When copper on the zinc site (site 2 of 2) in BeHgZn2S4 (R3m, no. 160) (substitution level 1/8) is calculated with PBEsol (remark: doubtful: the moment doesn't fit the electron count, so bands are partly filled on this k-mesh), the net spin moment of the cell is 0.557 μB and the largest spin moment on one atom is 0.122 μB.
We ran PBEsol on a neutral oxygen monovacancy in La2FeAlO6 (R-3, no. 148) (40-atom supercell) (remark: not the ground state) and found that its net spin moment of the cell is 18 μB and its largest spin moment on one atom is 3.739 μB.